Simulation summary

r2SCAN ΔSCF on r2SCAN+rVV10 geometries predicts that a surface Ta atom (bonded to 5 N, and to O of the adsorbate; 0.7 Å below the adsorbate-free surface's top heavy atom; one of 2 alike) beside intact adsorbed acetylacetone (enol) on bare cubic TaN(100), distorted (coverage 0.65 per nm²) (remark: its lab check passed, but had no case like this; the thin slab distorts; the surface is metastable, as it has a lower form; the slab is probably too thin, so it may be 0.4 eV off; its calibration, in a metal, may not carry over; at best metastable, as a reacted form is lower) has a core-level Ta 4f7/2 binding energy (from the Fermi level, calibrated to one measured line) of 24.12 eV.
r2SCAN ΔSCF on r2SCAN+rVV10 geometries predicts that a Ta atom (bonded to 5 Cl, and to O of the surface) of intact adsorbed TaCl5 on SiO2(0001) (α-quartz, 9.7 geminal silanols/nm²) (0.70 nm⁻² coverage) (remark: its lab check passed, but had no case like this; its calibration, in a metal, may not carry over; less sure for a transition metal in a compound) has a core-level Ta 4f7/2 binding energy (from the vacuum level of the adsorbate-free surface, calibrated to one measured line) of 33.04 eV.